Calculations on a N_i^× center in Sn4Au (space group C2/c, monoclinic) (vs. pure elements, 30 atoms/cell) with PET-OMAD-S (machine-learned potential) yield a formation energy of 1.12 eV.

With GGA-PBE, we obtain for a Va_S^× center (site 4 of 4) in W3TaS8 (space group Pmm2, orthorhombic) (vs. pure elements, 24 atoms/cell) (remark: doubtful: it includes the strain energy of another functional's geometry) a formation energy of 3.09 eV.

Calculations on a Ti_Nb^× center in NbTiCN (space group R3m, rhombohedral) (vs. pure elements, 28 atoms/cell) with GGA-PBE (remark: doubtful: it includes the strain energy of another functional's geometry) yield a formation energy of -1.22 eV.

Calculations on a Va_Si^× center in ordered TiPtGe0.5Si0.5 (space group R3m, rhombohedral) (vs. pure elements, 24 atoms/cell) with MACE-MPA-0+D3(BJ) (machine-learned potential) yield a formation energy of 3.58 eV.